Crystal; Case; Theory; Remark; net GPC (Mo, 100 °C) [atoms/nm²]; net GPC (Mo, 200 °C) [atoms/nm²]
thermal atomic layer deposition of Mo on Mo(321) from MoF6 and H2, with MoF6 dosed first; doses: 10 Pa for 2 s then 100 Pa for 10 s, with 5 s purges; a mean-field microkinetic model on r2SCAN+rVV10//rev-vdW-DF2 (worse than guessing on published processes); "this model missed its lab check; every site acts as a step edge in the model; no growth of Mo, with solid MoF3 favoured; that may be false, as this functional puts deposition too far uphill"; 0.00; 0.00